We ran DFT-r2SCAN on a substitutional scandium impurity at the tantalum site (Sc<sub>Ta</sub>) in D022 TaPd<sub>3</sub> (space group I4/mmm) (dopant: Sc, 20%) and found that its mean density of states in a window of roughly ±0.4 eV centred on E<sub>F</sub> is 0.373 states/eV per atom. We ran DFT-HSE06 on a substitutional strontium impurity at the barium site (Sr<sub>Ba</sub>) in tetragonal Ba<sub>2</sub>MgZn<sub>3</sub>Si<sub>4</sub> (space group P-4m2) (site fraction 1/8) and found that its mean density of states in a window of roughly ±0.4 eV centred on E<sub>F</sub> is 0.189 states/eV per atom. When a substitutional antimony impurity at the palladium site (Sb<sub>Pd</sub>) in δ-Pd<sub>2</sub>Al<sub>3</sub> (space group P-3m1) (site fraction 1/12) is calculated with DFT-HSE06, the mean density of states in a window of roughly ±0.4 eV centred on E<sub>F</sub> is 0.165 states/eV per atom. When a substitutional strontium impurity at the zirconium site (Sr<sub>Zr</sub>) (6-fold site) in Zr<sub>3</sub>AlC<sub>2</sub> MAX phase (space group P6<sub>3</sub>/mmc) (site fraction 1/18) is calculated with DFT-r2SCAN, the mean density of states in a window of roughly ±0.4 eV centred on E<sub>F</sub> is 0.297 states/eV per atom.